DFT results

SiMe3(OMe) adsorbed on amorphous SiO2 with 4.1 OH per nm², 0.69 intact molecules per nm² by RPA+rSE@PBEsol//r2SCAN+rVV10 (remark: not checked against measurements; one small patch, and a learned potential made the glass; the surface is metastable, as it has a lower form) → ΔE_ads (negative means binding) -1.00 eV